{"formula": "B-on-Si defect in atomic layer 2 (site 2, next to 4 Si atoms) of the Si/amorphous Hf0.50Si0.50 junction, sample 1", "xc": "a tunnelling model on HSE06 + spin-orbit coupling", "log10 of the contact resistivity in Ω cm²": -8.96}
{"formula": "oxygen on a monolayer of Pt on Ag on Au(111)", "xc": "HSE06 (our DFT code, free layers: 2, layers: 4)", "O adsorption energy at 1/4 ML [eV]": -1.51, "O adsorption energy from 1/4 to 1/2 ML [eV]": -0.76, "change in work function at 1/4 ML [eV]": 0.05}
{"formula": "Σ3(111) twin boundary in Rh with S occupying interstitial position 1", "xc": "PET-MAD (a learned potential)", "segregation energy per defect [eV]": -0.25, "excess volume [Å]": 1.59}
{"formula": "O2 on Pt(111), bare", "xc": "HSE06 (VASP, layers: 4)", "O2 dissociation barrier [eV]": 0.68, "O2 dissociative adsorption energy [eV]": -1.97, "work function before O2 arrives [eV]": 5.85}
{"formula": "reaction of HF with the (HO)2Si unit of an F-terminated Si2O2 ring", "xc": "CCSD(T) at the basis limit", "reaction energy [eV]": -1.807}
{"formula": "Σ27(115) CSL boundary in rhodium with an interstitial B atom in void 1", "xc": "r2SCAN", "segregation energy per defect [eV]": -1.17, "boundary energy [J/m²]": 0.41, "excess volume [Å]": 0.503}
{"formula": "sample 9 of the junction between Si0.5Ge0.5 and amorphous Ti0.50(Si,Ge)0.50 with Al in place of Ge (atomic layer 1, site 4, first coordination shell: 3 Ti, 2 Ge, 1 Si)", "xc": "r2SCAN (VASP, relaxed)", "segregation energy from the bulk [eV]": -0.45, "shift of the electron barrier [eV]": 0.171, "volume added by the dopant [Å³]": -1.19}
{"formula": "Cu Σ3(110) twist GB with O_i at site 2", "xc": "r2SCAN (CP2K, on a learned potential's structure, mesh ang: 28, transmission mesh ang: 130)", "specific resistance [fΩ m²]": 0.623}